Compound; Symmetry; Method; Remark; Result
FeVSe2; P-4m2; r2SCAN+rVV10; -; volume 20.7 Å³ per atom
Ba5Nb2O10; Cmc2_1; r2SCAN; has imaginary modes; "electronic permittivity 4.06; refractive index 2.02; birefringence 0.062; reflectance below the gap 0.113; electronic polarisability 35.2 Å³ per formula unit; highest polar longitudinal frequency 790 cm-1"